SG4 run on Ir2Ca3Si4 in C2/m, Na_Ca (8-fold site), substitution level 1/9 (remark: doubtful: it includes the strain energy of another functional's geometry) finished: substitution energy = 1.5 eV
DFT (PBEsol) run on BiSr4P2 in I-42d finished: elastic constant C33 = 87.51 GPa, elastic constant C44 = 12.85 GPa, Poisson's ratio (Hill average) = 0.319
WC run on Al4Sb3P in P-43m, Si substituting for Sb, 1 in 24 finished: calculated widest gap near the Fermi level = 0.711 eV, calculated gap between filled and empty levels = 0.000 eV
PET-OMat-S (machine-learned potential) run on GaZnNi2Sc4 in R-3m, Pt_Ni, substitution level 1/8 finished: substitution energy = -1.6 eV
r2SCAN meta-GGA run on CaPS3, Se_P in a sheet, substitution level 1/6 (remark: doubtful: the cell's symmetry or starting geometry may have kept it from a lower structure) finished: ionization energy = 6.2 eV
HSE12 run on CsH2N, (110) film, ≈10-Å-thick layer, indices in the ordered crystal's lattice basis finished: ionization energy = 3.8 eV
DFT (PBEsol) run on HgSn2S3 in I4/mmm, Sn_S^{0} (next to 4 Hg and 2 Sn), supercell size: 30 atoms, reference: pure elements finished: formation energy = 0.1 eV
HSEsol run on Bi2Pt in P-3m1, V_Pt^{0}, 27-site supercell finished: density of states within about 0.4 eV of the Fermi level = 0.489 states/eV per atom
mTASK run on In3Ru2Sc3 in P-62m, Cd_In, substitution level 1/9 finished: density of states within about 0.4 eV of the Fermi level = 0.568 states/eV per atom
SevenNet-0 (machine-learned potential) run on TlPO3 in P21/c, (001) facet, t_film = 18.1 Å finished: surface energy = 0.1 J/m²
MACE-MPA-0 (machine-learned potential) run on SnCoLa5 in P4/mmm, Co_Sn^{0}, supercell size: 28 atoms, reference: pure elements finished: formation energy = 2.5 eV
HSE06+D3(BJ) run on ordered MoS1.2Se0.8 in Cm (remark: doubtful) finished: electron effective mass = 0.62 electron masses